Computed values

NiLaO₃ (Pnma); r2SCAN+U; largest atomic moment 1.19 μB; magnetisation 0.20 T; size of the spin polarisation at Fermi level 100 %; lead of parallel spins over the best other order 25 meV per magnetic atom